First-principles data

Crystal & Space group & Case & Functional & Remark & Shortest Lu–neighbor distance in the first coordination shell [Å] \\
\hline
orthorhombic LuCrO$_{3}$ & - & under 6 GPa & PBEsol & not the ground state; doubtful & 2.149 \\
LaYLu$_{2}$O$_{6}$ & Pm & - & r2SCAN & - & 2.117 \\